formula  symmetry  functional  remark  result
Ag2CuGaF6  C2/m  r2SCAN  doubtful  harmonic average of the effective mass of holes over crystal directions 3.733 m_0
As3PSe6  Pm  r²SCAN+D3(BJ)  -  mass per unit volume 5.135 g/cm3; mean nearest-neighbour (NN) spacing 2.421 Å; lattice constant a 6.649 Å; b-axis length 3.703 Å; cell length c 9.789 Å; β (conventional cell) 101.8 °